First-principles data

| crystal | system | theory | remark | result |
|---|---|---|---|---|
| missing O atom with H added, near the boundary of amorphous Al2O3 on amorphous InGaZnO4 | 0.4 Å into the a-Al2O3 from interface 2 | HISS | one site in one model; includes a wider rearrangement of the stack; an unsure charge correction; a lower structure may be missing; the passivant doesn't stay bonded at the defect; not checked against measurements | passivation reaction energy (negative if exothermic) exchanging atoms with H2 molecules (Fermi level at mid-gap of amorphous InGaZnO4) -2.66 eV |
| Ge_Ga with added H near the a-SiO2/a-InGaZnO4 interface | 2.5 Å into the a-InGaZnO4 from interface 1 | DFT (r2SCAN) | one site in one model; not checked against measurements | passivation reaction energy (negative if exothermic) exchanging atoms with H2 molecules (Fermi level at mid-gap of amorphous InGaZnO4) -1.23 eV |
| missing O atom with H added, near the boundary of amorphous HfO2 on amorphous InGaZn4O7 | 0.6 Å into the a-InGaZn4O7 from interface 1 | DFT (r2SCAN) | one site in one model; a nearby site is lower; a lower state of another sort isn't counted; includes a wider rearrangement of the stack; a lower structure may be missing; the passivant doesn't stay bonded at the defect; its depth differs with its charge; not checked against measurements | passivation reaction energy (negative if exothermic) exchanging atoms with H2 molecules (Fermi level at mid-gap of amorphous InGaZn4O7) -2.45 eV |
| Sn_Ga with added H near the a-Al2O3/a-InGa3Zn2O8 interface | 6.3 Å into the a-InGa3Zn2O8 from interface 1 | DFT (r2SCAN) | one site in one model; includes a wider rearrangement of the stack; its depth differs with its charge; not checked against measurements | passivation reaction energy (negative if exothermic) exchanging atoms with H2 molecules (Fermi level at mid-gap of amorphous InGa3Zn2O8) -1.60 eV |